monoclinic hafnium(IV) oxide, nearest-neighbor In_Hf–N_O pair, defect charge -1, S = 1/2, O position (3 × Hf, d_avg = 2.08 Å), ~C1 point symmetry by DD-PBE0 on HSE06 geometries (remark: this charge is never the stable one) → net spin on all the Hf atoms 0.00 electrons, net spin on all the In atoms 0.00 electrons, net spin on all the N atoms 0.88 electrons, net spin on all the O atoms 0.13 electrons